Within r²SCAN, Cu substituting for Ag in AuAgF6 in P312 (1 in 6) is found to have a substitution energy of -0.77 eV. Within r²SCAN, AgAsS(001) surface in Pnma (11.8 Å thin film) is found to have a surface energy of 0.81 J/m2.